Calculated properties

- InGaAlSb3 [P3m1], +3.6% uniaxial strain along [11-20], other dimensions held: MACE-MPA-0 (machine-learned potential) (remark: without LO-TO splitting) highest zone-center phonon frequency 277 cm⁻¹